We ran r²SCAN on Na impurity in TiN in Fm-3m, cubic (chemical-potential range limited by precipitation of the pure elements or by vacancies forming spontaneously, without other compounds as competing phases) (remark: not checked against measurements) and found that its equilibrium E_a for interstitial diffusion from the ground-state site, Ti-rich is 8.62 eV and its equilibrium E_a for interstitial diffusion from the ground-state site, N-rich is 10.83 eV.

We ran B3LYP-D4/C-PCM with no outer waters on [SbOF2(OH)3]²⁻(aq) (geometry: octahedral, multiplicity: 1) and found that its minimum bond length r_min(Sb–F) is 2.028 Å, its greatest distance from Sb to a bonded F atom is 2.039 Å, its Sb–O bond length for the oxo ligand is 1.898 Å, its minimum Sb–OH bond distance is 2.018 Å and its longest Sb–OH bond is 2.037 Å.

When the Co(CO)3* fragmentation step giving Co(CO)2* + CO* on a CoSi2(110) slab with an Co/Si mixed termination is calculated with optB88-vdW//rev-vdW-DF2 (remark: the same calculation in rev-vdW-DF2 missed its lab check), the transition-state energy relative to the adsorbed reactant is 0.28 eV.

We ran ωB97X-D3(BJ) on gaseous AlF3(NCMe)⁺ (doublet, cation of: (acetonitrile)trifluoroaluminium) and found that its largest angle subtended at Al by F and N is 112 degrees.

We ran RPBE//rev-vdW-DF2 on the surface reaction CH2* → CH* + H* on the Si-terminated MnP-type RhSi(011) surface (axes b < a < c) and found that its transition-state energy relative to the adsorbed reactant is 1.43 eV.

When the reaction O-Hf(C5H5)(NMe2)2* + NH3 → O-Hf(NH2)(NMe2)2* + CpH (co-reactant's ligand exchange; following O-H* + HfCp(NMe2)3 → O-Hf(C5H5)(NMe2)2* + HNMe2; the grafted Hf is bonded to one O of the surface) on α-cristobalite SiO2(101) with 4.9 single silanols per nm² (1.63 nm² cell) is calculated with transition-state theory on rev-vdW-DF2//r²SCAN+rVV10 (remark: r2SCAN+rVV10 missed its lab check on barriers; a barrierless path may exist; a higher saddle may lie on the way; the products lie above the transition state), the decadic logarithm of the rate per available site in 1/s, from the gas phase over the barrier, at 1 Torr and 100 °C is -6.6, the decadic logarithm of the rate per available site in 1/s, from the gas phase over the barrier, at 1 Torr and 200 °C is -4.6, the decadic logarithm of the rate per available site in 1/s, from the gas phase over the barrier, at 1 Torr and 300 °C is -3.3, the decadic logarithm of the rate per available site in 1/s, from the gas phase over the barrier, at 1 Torr and 400 °C is -2.3, the log₁₀ of the first-order rate constant for reaction from the adsorbed state, in s⁻¹, at 100 °C is -4.6 and the log₁₀ of the first-order rate constant for reaction from the adsorbed state, in s⁻¹, at 200 °C is -0.9.

We ran r²SCAN+rVV10 on the reaction Ru(tmm)(CO)3 → Ru(tmm)(CO)2* + CO (Ru(tmm)(CO)3 = tricarbonyl(trimethylenemethane)ruthenium) at a full inhibitor layer of acetic acid (bound by AcOH + OH* → C2H3O2* + H2O; 4.1 per nm²) on amorphous TiO2 with 4.1 OH per nm² (1.46 nm² cell) (remark: not checked against measurements; an unconfirmed saddle; one patch of a glass that a learned potential made) and found that its E_TS relative to the separated reactants is 1.15 eV, its transition-state energy relative to the adsorbed state is 1.94 eV and its ΔE_TS, inhibited minus uninhibited surface, each at its best site is 0.17 eV.

When the reaction CH3OH* → CH3* + OH* on Al/Rh-terminated RhAl(110) is calculated with harmonic transition-state theory on optB88-vdW//rev-vdW-DF2 (remark: the same calculation in rev-vdW-DF2 missed its lab check on barriers), the log10 of the forward rate constant in s⁻¹ at 200 °C is -0.5, the log10 of the forward rate constant in s⁻¹ at 300 °C is 1.9, the log10 of the forward rate constant in s⁻¹ at 400 °C is 3.7, the log₁₀(k_−1/s⁻¹), reverse step, per site with θ = 1 for each reacting adsorbate, T = 300 °C is -3.5 and the log10 of the reaction probability per gas-surface collision at 300 °C is -7.9.

When wurtzite AlN with Ca on 16.7% of the cation sites and Ti on 16.7% of the cation sites (stress-free, one quasi-random Al32Ca8Ti8N48 cell, single domain) is calculated with r²SCAN+rVV10, the clamped-ion term e33^(0) is -0.59 C/m2, the internal-strain term of e33 is 2.08 C/m2 and the clamped-ion elastic modulus C33 is 376 GPa.

When wz-Al0.67Sc0.33N with a cation-site In concentration of 2.08% (zero stress, one Al31Sc16InN48 special quasirandom structure (SQS)) is calculated with r²SCAN+rVV10 (remark: this method missed its lab check), the squared thickness-mode coupling factor k_t² is 20.7 %.

We ran PBE0-D3(BJ) on r²SCAN+rVV10 geometries on the reaction Zn-O + H2O → Zn-OH + H-O of one molecule with one Zn-O bond in amorphous InGaZnO4 (at one 2.05 Å bond picked for a low transition state, with the attacked Zn bonded to 4 O, and the leaving O to 2 Ga and 2 Zn at angles of 99°, 113° and 126° to the bond) (remark: the same calculation in r2SCAN+rVV10 missed its lab check on reaction energies; a learned potential made the glass; other bonds change too; the search is unsure in glasses with a metal) and found that its energy of reaction from the separated gas molecule and glass, negative when energetically favored is -0.24 eV.

We ran HSE06 ΔSCF on r²SCAN+rVV10 geometries on a C atom (in C3H7O; bonded to H, O and 2 C) of reacted acetone (turned into C3H7O (with H from the slab, on Si)) on Si(100)-(2×1) with one OH and one H coadsorbed on each dimer in a non-alternating arrangement along the row (adsorbate coverage of 0.85 per nm²) (remark: not checked against measurements; other products may be lower) and found that its core-level C 1s binding-energy shift (relative to C bonded to O and 2 C in gaseous acetone) is -3.13 eV.

We ran HSE06 on r²SCAN geometries on an O atom (bonded to 2 In and 2 Zn; 2.74 Å from the defect) at an O vacancy holding one H (charge -1; as H on metal; the missing O was bonded to 3 In; nearest metals In at 1.9 Å, In at 2.2 Å, In at 2.4 Å, In at 2.5 Å and Ga at 3.6 Å) in amorphous 5:1:6 indium-gallium-zinc oxide (remark: such values missed their lab check; a learned potential made the glass; it may ionize in a larger cell; metals trap two of the electrons, and in HSE06 such forms are almost never as stable as charge +1; includes a lasting rearrangement of the glass) and found that its nuclear quadrupole coupling constant C_Q of ¹⁷O is 1.22 MHz.

We ran PBE0-D3(BJ)/SMD//B3LYP-D4 on the Si–Si bond-breaking reaction of F⁻ with Si(SiH3)(SnH3)(OH)-SiH3, a cluster model for SiGeSn, in water (plus 3 explicit H2O, etchant conc. 1 M, proceeding associatively) (remark: this method missed its lab check) and found that its ΔG_RC relative to isolated reactants (T = 25 °C) is 16.3 kJ mol⁻¹, its free energy of the Si–F bond-forming transition state TS1 relative to the isolated reactants at 25 °C is 45.0 kJ mol⁻¹, its relative free energy ΔG of the adduct IM1 at 25 °C (separated reactants taken as zero) is 22.7 kJ mol⁻¹, its G(TS2) − G(separated reactants) for the Si–Si bond-breaking step at 25 °C is 77.9 kJ mol⁻¹, its ΔG of the second intermediate vs. separated reactants (bond broken, new group bound to the center, 25 °C) is 62.9 kJ mol⁻¹ and its Gibbs energy ΔG of transition state 3 (hydrogen transfer step) with respect to infinitely separated reactants at 25 °C is 60.2 kJ mol⁻¹.

When an isolated neutral Rb–Sr atom pair (zero of energy at infinitely separated atoms, lowest electronic state obtained) is calculated with scalar-relativistic PBE0 (remark: not checked against measurements), the pair interaction energy at an interatomic distance of 0.7 Å is 705.9 eV, the pair interaction energy at an interatomic distance of 0.8 Å is 448.0 eV, the pair interaction energy at an interatomic distance of 0.9 Å is 298.1 eV, the pair interaction energy at an interatomic distance of 1 Å is 203.3 eV, the pair interaction energy at an interatomic distance of 1.1 Å is 141.5 eV and the pair interaction energy at an interatomic distance of 1.2 Å is 99.89 eV.

We ran optB88-vdW//rev-vdW-DF2 on Ir(cyclo[CCHCHCHCH])* on Ir(211) (remark: the same calculation in rev-vdW-DF2 missed its lab check) and found that its energy of formation from Ir(s), CH4(g) and H2(g) is 4.42 eV.

When MoSi2 in I4/mmm, tetragonal (C11b-type, [001] tensile loading, transverse and shear stresses relaxed) is calculated with r²SCAN (remark: past the first instability in r2SCAN), the tensile stress (true) at 10% extension is 32.0 GPa, the tensile stress (true) at 12.5% extension is 35.1 GPa, the tensile stress (true) at 15% extension is 37.2 GPa, the tensile stress (true) at 17.5% extension is 38.0 GPa, the tensile stress (true) at 20% extension is 37.8 GPa and the tensile stress (true) at 22.5% extension is 36.3 GPa.

When the reaction C3H9Si* + H2 → C3H10Si + H* at a full inhibitor layer of (dimethylamino)trimethylsilane (bound by SiMe3(NMe2) + H* → SiC3H9* + C2H7N; 2.7 per nm²) on amorphous Al2O3 with 7.2 OH/nm² (in-plane cell area 1.11 nm²) is calculated with rev-vdW-DF2//r²SCAN+rVV10 (remark: r2SCAN+rVV10 missed its lab check on layers' densities and losses; one patch of a glass that a learned potential made; the slab has a lower form), the transition-state energy relative to the adsorbed state is 2.38 eV, the E_TS relative to the separated reactants is 2.26 eV, the reaction energy with the products still adsorbed, referenced to the separated reactants is 1.06 eV, the ΔE_rxn (separated reactants → separated products) is 1.51 eV, the E(separated products) − E(separated reactants), with the surface annealed is 1.34 eV and the E_des of the gaseous product is 0.45 eV.

We ran r²SCAN + Boltzmann transport on tetragonal W5Si3 (remark: this method missed its lab check; the mean free path is too short for Boltzmann transport to be reliable) and found that its electrical resistivity due to phonon scattering at 673 K, current along a is 108 μΩ·cm, its electron-phonon resistivity at 673 K along [001] is 131 μΩ·cm and its directionally averaged electron-phonon resistivity at 673 K is 115 μΩ·cm.

When Sn at the Σ19 symmetric tilt grain boundary of bcc Mo with boundary plane (116) and tilt axis [1-10] (Γ = 1/0.61 atoms/nm²) is calculated with r²SCAN (remark: not checked against measurements), the solute energy at the most stable free-surface site on either side of the fracture, relative to substitutional solution in bulk Mo (negative = segregates) is -2.86 eV.

We ran r²SCAN on an In atom (bonded to 6 O; 3.12 Å from the defect) at interstitial H (charge +1; as a hydroxyl; nearest metals Zn at 2.3 Å, Ga at 2.4 Å, Zn at 2.7 Å, In at 2.8 Å and Ga at 2.9 Å) in amorphous 3:1:2 indium-gallium-zinc oxide (remark: not checked against measurements; a learned potential made the glass; without the cell's charged background, about 0.2 eV higher per unit of positive charge; with the core hole its sign may differ) and found that its initial-state In 1s binding energy relative to the average for indium in the defect-free film is 0.14 eV and its initial-state ΔBE(In 1s) vs. the same atom without the defect is 0.09 eV.

When an As substitutional on Si (AsSi) in beta-Si3N4 (spin state with total moment 0 μB for defect charge +1 and 1 μB for defect charge 0) is calculated with r²SCAN + one-dimensional multiphonon theory with HSE06 coupling (remark: one charge is never the lowest (negative U); such values missed their lab check badly, and real capture can be far faster), the σ_p (direct multiphonon, 300 K, q = 0) is 2e-18 cm².

We ran HISS + transition-state theory with a kT/h prefactor on a C dangling bond back-bonded to three Si atoms near the interface of SiO2 on the polar faces of 4H-SiC (model 2) (0.8 Å into the 4H-SiC from interface 2, the C face, (000-1), of 4H-SiC against SiO2, total charge 0, reaction: C• + H2 → C-H + H) (remark: one path at one site in one model; the same calculation in HSE06 missed its lab check) and found that its log10 of the ZPE-corrected forward rate constant in s⁻¹ at 125 °C is 1.1, its log10 of the ZPE-corrected forward rate constant in s⁻¹ at 400 °C is 6.2, its decadic logarithm of the ZPVE-corrected rate constant of the reverse reaction in s⁻¹ at 125 °C is 2.6 and its decadic logarithm of the ZPVE-corrected rate constant of the reverse reaction in s⁻¹ at 400 °C is 7.1.

We ran HSE06 (relaxed in HSE06) on one N atom replacing one O atom in amorphous In-Ga oxide (In:Ga atomic ratio 1:2) (at the position of a host O atom formerly bound to Ga (1.88 Å), Ga (1.91 Å) and Ga (1.95 Å)) (remark: a learned potential made the glass; not checked against measurements, and a related check on crystals missed; one site in one model) and found that its donor ionization energy (1+/0) is 1.11 eV, its (0/1−) CTL below the CBM is 1.13 eV, its (1+/1−) CTL above the VBM is 1.91 eV, its (1+/0) CTL above the VBM is 1.92 eV and its acceptor ionization energy (0/1−) is 1.90 eV.

When Ta-for-W substitution in a suspended 2H Janus WSSe monolayer is calculated with HSE06, the stable charge state at midgap Fermi level is -1 e, the most positive stable charge state is 0.00 e and the lowest stable charge state is -1 e.

When the reaction [C2H3O2]* + MoCl5 → Cl* + [C2H3O2]MoCl4* at a full inhibitor layer of acetic acid (bound by AcOH + OH* → C2H3O2* + H2O; 5.7 per nm²) on w-CoO(0001) with a bridging OH density of 5.7 × 10¹⁴ cm⁻² (Co native oxide model) (supercell area 1.40 nm², p_gas = 10 Pa) is calculated with transition-state theory on optB88-vdW//r²SCAN+rVV10 (remark: not checked against measurements; from a constrained structure, not a true saddle; its electronic state is in doubt; other bonds change too; the adsorbed precursor is ionized, so this holds only at about one per cell; the product can fall back, so it assumes a further step that takes 1 s; this method nearly closes the oxide's gap; with estimated vibrations), the log10 of the net turnover frequency in s⁻¹ at 250 °C, neglecting competing reactions is -7.6, the log10 of the net turnover frequency in s⁻¹ at 400 °C, neglecting competing reactions is -8.9 and the log10 of the net turnover frequency in s⁻¹ at 550 °C, neglecting competing reactions is -9.6.

When a freestanding (110) thin film (t = 0.21 nm) of RuAl in Pm-3m, cubic (thickness of 1 atomic plane) is calculated with r²SCAN (remark: this method missed its lab check on elements' work functions; magnetic here, unlike the bulk, perhaps spuriously), the work function is 4.72 eV.

When the gas-phase dissociative electron attachment e⁻ + PBr → P + Br⁻ is calculated with B2GP-PLYP-D3(BJ)//ωB97X-D3(BJ) (remark: not checked against measurements), the thermodynamic energy threshold E_thr at 0 K is -0.53 eV.

When a N interstitial (N_i) in ordered In0.75Al0.25As in P-43m, cubic (alloy with an ordered atomic arrangement) is calculated with HSE06 (remark: a lower state may be missing; spin-orbit coupling matters here, and is left out; a charge may not be stable; this method missed its lab check), the acceptor ionization energy (0/1−) is 1.00 eV and the (0/1−) CTL below the CBM is 0.04 eV.

We ran r²SCAN + T-matrix and Boltzmann transport on a Co substitutional on B (CoB) in cubic BP (1 × 10²⁰ cm⁻³ defects in the +1 charge state, 1 unpaired electron each, excluding scattering by free carriers) (remark: this method missed its lab check on dopants that give free carriers; leaves out scattering by the defect's spin or reorientation; rough, as its spin state depends on the k-points) and found that its k_L (T = 200 K) is 140 W m-1 K-1, its k_L (T = 400 K) is 81.5 W m-1 K-1 and its k_L (T = 600 K) is 62.4 W m-1 K-1.

When the second transition state in the aqueous cleavage of the Si-O bond of Si(OH)F2-OH by H3PO4 (3 further explicit waters, etchant at 1 mol/L, associative path; at this point: H transfer) is calculated with ωB97M-V/SMD//B3LYP-D4, the Si(central)–O(leaving) Wiberg index is 0.69, the IAO atomic charge at the Si centre is 1.99 e and the intrinsic atomic orbital (IAO) charge of the departing oxygen is -0.88 e.

We ran r²SCAN+rVV10 on HfO2, o-phase, Pbca, antipolar (on a (111) polar-phase template at -1% epitaxial strain, each phase in its own minimum-energy orientation) and found that its mean net Bader charge of Hf is 2.73 e and its mean net Bader charge of O is -1.36 e.